DFT results

BiGa₂AlN₄ (I4̄)
functional: SevenNet-l3i5 (machine-learned potential)
lowest optical phonon at the zone centre (negative if imaginary): 124.9 cm⁻¹

TaHf₂Cr₄Mo (Pmmm)
functional: MACE-MPA-0 (machine-learned potential)
lowest optical phonon at the zone centre (negative if imaginary): -29.52 cm⁻¹

C₁₂H₁₈Cd₂Cl₄N₆Se₂ (P1̄)
functional: PET-OMAD-S+D3(BJ) (machine-learned potential)
lowest optical phonon at the zone centre (negative if imaginary): 23.91 cm⁻¹

MgSc₂Fe (P4/mmm), +2% biaxial strain parallel to (001)
functional: HSE12
lowest optical phonon at the zone centre (negative if imaginary): 167.4 cm⁻¹

AgAuNiSn (P3m1)
functional: DFT-PBEsol
lowest optical phonon at the zone centre (negative if imaginary): 49.27 cm⁻¹

LaNiO₂ (R3̄m)
functional: MACE-MPA-0 (machine-learned potential)
lowest optical phonon at the zone centre (negative if imaginary): 109.4 cm⁻¹

CdAl₄P₄Se (R3m)
functional: PET-OMat-S (machine-learned potential)
lowest optical phonon at the zone centre (negative if imaginary): 19.01 cm⁻¹

Mg2CdZnO4 (P3m1), -1.2% biaxial strain in the (0001) plane
functional: DFT-PBEsol
lowest optical phonon at the zone centre (negative if imaginary): 48.34 cm⁻¹

Pt2RhCo4Ni (P4/mmm)
functional: rVV10
lowest optical phonon at the zone centre (negative if imaginary): 88.14 cm⁻¹

BaAl₂TiO₆ (R3̄)
functional: SevenNet-l3i5+D3(BJ) (machine-learned potential)
lowest optical phonon at the zone centre (negative if imaginary): 70.80 cm⁻¹

RuFe3Al4 (P4/mmm)
functional: PET-OMat-S (machine-learned potential)
lowest optical phonon at the zone centre (negative if imaginary): 113.6 cm⁻¹

Ba₂SrZn₃In₉ (Fmm2)
functional: PET-MAD-S 1.6 (machine-learned potential)
lowest optical phonon at the zone centre (negative if imaginary): 48.69 cm⁻¹

Ni₉AuBi₂ (P4/mmm)
functional: SevenNet-l3i5 (machine-learned potential)
lowest optical phonon at the zone centre (negative if imaginary): 57.00 cm⁻¹

Hg₇S₃Te₄ (R3m)
functional: Stillinger-Weber (force field)
lowest optical phonon at the zone centre (negative if imaginary): 17.56 cm⁻¹

CsCl3 (R-3m)
functional: DFT-PBEsol
lowest optical phonon at the zone centre (negative if imaginary): 39.71 cm⁻¹
mean electronic relative permittivity: 2.421
long-wavelength refractive index (mean over directions): 1.556
birefringence (extraordinary less ordinary index): 0.452

InGaAlSb₃ (Cm), uniaxial strain ∥ [001]: +1.5%
functional: DFT (r2SCAN)
lowest optical phonon at the zone centre (negative if imaginary): 49.92 cm⁻¹

Pd₂AuSn (P4/mmm)
functional: DFT-PBEsol
lowest optical phonon at the zone centre (negative if imaginary): 57.92 cm⁻¹

ScWN3 (R3c)
functional: PET-OMat-S (machine-learned potential)
lowest optical phonon at the zone centre (negative if imaginary): 166.1 cm⁻¹

alpha-Y2Si2O7 (P-1), +1% uniaxial strain along [001], other dimensions held
functional: DFT-PBEsol
lowest optical phonon at the zone centre (negative if imaginary): 50.92 cm⁻¹
mean electronic relative permittivity: 3.547
long-wavelength refractive index (mean over directions): 1.883
measured: unstrained Y2Si2O7 (phase not stated): refractive index = 1.738 (at 589 nm, middle principal value)

SrEu₄Mg (P4/mmm)
functional: hybrid DFT (HSE06)
lowest optical phonon at the zone centre (negative if imaginary): 30.10 cm⁻¹

C₁₀H₁₂N₂ (Cc), P = 1 GPa
functional: r2SCAN+D3(BJ)
lowest optical phonon at the zone centre (negative if imaginary): 23.77 cm⁻¹

Ba₂Lu₂Se₅ (Ima2)
functional: SevenNet-0 (machine-learned potential)
lowest optical phonon at the zone centre (negative if imaginary): 34.46 cm⁻¹

InSnO₃ (P3̄1m)
functional: SevenNet-0 (machine-learned potential)
lowest optical phonon at the zone centre (negative if imaginary): 85.29 cm⁻¹

YAuTe₂ (P3̄m1)
functional: AM05
lowest optical phonon at the zone centre (negative if imaginary): 63.09 cm⁻¹